N12 gives Cu3Y2LaO6 [C2/m] (remark: doubtful: it includes the strain energy of another functional's geometry) an excess enthalpy over a mechanical mixture of R-3m LaCuO2 and R-3m YCuO2 of 9.421 meV atom⁻¹.